At the HSE06 level, Cu2CaSiSe2S2 (space group #5) shows a calculated min. direct gap of 2.92 eV and a calculated E_gap with SO coupling of 2.72 eV.
At the r2SCAN level, Ga2Mn5Si (space group #139) (remark: the magnetic order is undecided) shows a net spin moment of 0.84 μ_B/atom.
According to r2SCAN, Ag2SiSe3 (space group #36) has a net spin moment of 0.00 μ_B/atom.
According to r2SCAN, InY3 (space group #221) has a rigidity modulus of 31 GPa and an elastic modulus of 76 GPa.
According to HSE06+D3, Te4O9 (space group #148) has a formation energy per atom of -0.97 eV/atom.
At the r2SCAN+U (on a learned potential's structures, which DFT didn't relax again where its forces were small, with any size correction from that potential's own relaxations) level, CuNbO3 (space group C2/m) (remark: here with no correction for the supercell's size) shows an Em (O vacancy, 3D) of 2.31 eV.
According to r2SCAN, RhZrP(001) (space group #62) has an E_surf of 1.97 J m⁻².
According to r2SCAN, Pd5Ag2Bi (space group I4/mmm) has an average volume per atom of 16.6 Å³ per atom.
At the r2SCAN level, YLa (space group #160) shows a maximum atomic magnetic moment μ_max of 0.36 μB, a volume magnetization μ0M of 0.02 T and an absolute value of the spin polarization at EF of 14 %.
According to r2SCAN+rVV10, W3Ba2O10 (space group #12) has an average volume per atom of 13.4 Å³ per atom.
According to r2SCAN, OsZr15O32 (space group #1) (remark: the magnetic order is undecided) has a net spin moment of 0.04 μ_B/atom.
According to r2SCAN, Ru16CuBa7O48 (space group #8) has a mass density of 5.28 g/cm3, an E_compound − E_competing phases of 27 meV atom⁻¹ and a cohesive energy (E_coh) of 5.10 eV/atom.
At the r2SCAN+rVV10 level, BeCdS2 (space group #33) shows a bulk modulus B0 of 79 GPa.
According to r2SCAN, a neutral V_O center in ZnMg3O4 (space group #221) has a change in total supercell magnetisation on introducing a vacancy of 0.00 μB.
According to r2SCAN+rVV10, the (100) surface of Co8Pt (space group Cmcm) has a WF of 4.77 eV.
At the r2SCAN+rVV10 level, CuErAs2 (space group #129) shows a mass density of 8.78 g/cm3, an E_compound − E_competing phases of -41 meV atom⁻¹ and a density of states at the Fermi level of 0.19 per eV per atom.
According to r2SCAN, Sn2Co3 (space group #166) has a mass density of 8.73 g/cm3, an E_compound − E_competing phases of 111 meV atom⁻¹, a cohesive energy (E_coh) of 4.03 eV/atom and a density of states at the Fermi level of 0.45 per eV per atom.
According to HSE06 with spin-orbit coupling where it matters, over all directions, BiNbO4 (space group Pnna) has an electron band mass of 1.68 m_e.
According to HSE06, as a correction to r2SCAN+rVV10, GaInAg2Te4(101) (space group #82) has an ionisation energy (IE) of the most stable crystal face calculated with HSE06 of 5.37 eV and an EA (HSE06) of 4.10 eV.
According to HSE06, TmSm3O6 (space group #148) (remark: 4f moments left out) has a net spin moment of 0.00 μ_B/atom.
According to r2SCAN, Ni4TbSi (space group #65) has a mass density of 8.78 g/cm3, an E_compound − E_competing phases of -54 meV atom⁻¹ and a density of states at the Fermi level of 0.59 per eV per atom.
According to r2SCAN with the RPA's correction, a neutral V_Pt center in Pt7Ho (space group #225) has a RPA-corrected platinum vacancy formation energy of 1.27 eV.
At the r2SCAN level, Ga4Ti3Hf2 (space group #14) shows a maximum atomic magnetic moment μ_max of 0.89 μB, a volume magnetization μ0M of 0.00 T, an absolute value of the spin polarization at EF of 0.00 % and a lowest energy among non-FM spin configurations, referenced to FM of -6 meV per magnetic atom.
At the r2SCAN level, MgAgSb (space group I-4c2) shows a formation energy per atom of -0.27 eV/atom.